mBEEF predicts that La2RhSe in P4/mmm has a calculated energy gap of 0.00 eV. DFT-HSE06 gives B4PAsSb2 in I-42m (-1.5% biaxial strain in the (001) plane) a calculated energy gap of 1.19 eV. DFT-HSE06 predicts that enargite-type Cu3PS4 (-1.5% biaxial strain in the (010) plane, other dimensions held) has a calculated energy gap of 2.33 eV. HSEsol gives Ge3S5Se in Cm a calculated energy gap of 0.89 eV. r²SCAN+SOC gives Sb3Ga2N4As in R3m a calculated energy gap of 0.00 eV. DFT-HSE06 gives AgBiOTe in P4/nmm a calculated energy gap of 0.57 eV. HISS gives Ag3SO4F in P-43m (at 4 GPa) a calculated energy gap of 3.53 eV. HISS predicts that HfVSi2O7 in C2 (at 4.5 GPa) has a calculated energy gap of 4.33 eV. DFT-HSE06 predicts that HfMoC in Fmmm has a calculated energy gap of 0.00 eV. DFT-HSE06 predicts that CaAl2Cu4 in I4/mmm has a calculated energy gap of 0.00 eV. DFT-r2SCAN predicts that Ta2Nb2CN in Pm (on the lattice of Ta2V2CN) has a calculated energy gap of 0.00 eV. GLLB-SC gives ordered ZnSe0.75Te0.25 in Pmm2 (+1.8% shear strain between [100] and [001]) a calculated energy gap of 1.73 eV.